Nb5GaGe2 (niobium gallium germanide) (space group I4/mcm) by r²SCAN → field gradient Vzz (Ga) 2.09 ×10²¹ V/m², field gradient's asymmetry (Ga) 0.00, quadrupole coupling size (Ga) 8.66 MHz, highest NQR line (Ga) 4.33 MHz, field gradient Vzz (Ge) 7.91 ×10²¹ V/m², field gradient's asymmetry (Ge) 0.47
Mg5Rh2Ir intermetallic (space group I4/mmm) by r²SCAN → field gradient Vzz (Rh) 4.89 ×10²¹ V/m², field gradient's asymmetry (Rh) 0.23
Ca3Cr2O8 (calcium chromium oxide) (space group C2) by r2SCAN+U → nearest neighbours (Cr–O) 1.67 Å, nearest neighbours (Ca–O) 2.28 Å
Ag3TaSe2S2 (space group Cmm2) by r2SCAN+rVV10 → gap slope with pressure 35.6 meV/GPa, theoretical gap slope with log volume -0.89 eV, theoretical least direct gap slope with log volume 1.03 eV, hydrostatic bulk modulus 25.0 GPa
Y3AgAl2 intermetallic (space group P4/mmm) by r²SCAN → mean Bader basin volume (Y) 17.6 Å³, mean Bader basin volume (Ag) 28.9 Å³, mean Bader basin volume (Al) 30.1 Å³
C7H2ClF3O2 (space group P21/c) by r2SCAN+rVV10 → hole mass (at 6° from a) 1.1 m_e, hole mass (at 6° from the normal to the ab plane) 4.2 m_e, hole mass (along b) 42 m_e
Sc2Mo2C3 (scandium molybdenum carbide) (space group C2/m) by r²SCAN → reflectance (450 nm) 46 %, reflectance (550 nm) 49 %, reflectance (633 nm) 48 %, reflectance (650 nm) 47 %
La4Co3Ni intermetallic (space group Pmm2) by r²SCAN → nearest neighbours (Co–Co) 2.25 Å, nearest neighbours (Co–Ni) 2.40 Å, nearest neighbours (La–Ni) 2.95 Å, nearest neighbours (La–Co) 2.99 Å
Ti2Fe21B6 (titanium iron boride) (space group Fm-3m) by r²SCAN → volume 10.6 Å³/atom
GaIr2O6 (gallium iridium oxide) (space group P321) by r²SCAN → largest spin moment within a sphere 0.54 μB
Ba2YInO5 (space group Cmc21) by r²SCAN → shear modulus 41.1 GPa, Young's modulus 107 GPa, Poisson ratio 0.30, density 6.19 g/cm³, hydrostatic bulk modulus 79.3 GPa, universal anisotropy index 1.0
BaGeB2S6 (space group P1) by r²SCAN → electrons per atom (filled shells, S 3p) 4.5, band centre from the valence band top (filled shells, S 3p) -2.51 eV
Gd(SO4)Cl (space group P21/c) by r²SCAN → shear modulus 31.6 GPa, Young's modulus 81.9 GPa, Poisson ratio 0.30, density 4.68 g/cm³, hydrostatic bulk modulus 63.7 GPa, universal anisotropy index 1.1
KCa2NpO6 (potassium calcium neptunium oxide) (space group R3) by HSE → theoretical least direct gap 3.25 eV, theoretical band gap with spin-orbit coupling 2.90 eV, theoretical least direct gap with spin-orbit coupling 2.90 eV
C8H12MgN2O8 (space group P21/c) by r2SCAN+rVV10 → hole mass (at 2° from [101]) 1.8 m_e, hole mass (along b) 3.5 m_e, hole mass (along [10−1]) 8.2 m_e
As2Se3 (space group P-3m1) by GW (G0W0@r2SCAN) → theoretical band gap 0.81 eV; vs observed: As2Se3 (amorphous): optical gap = 1.8 eV (300 K, optical absorption)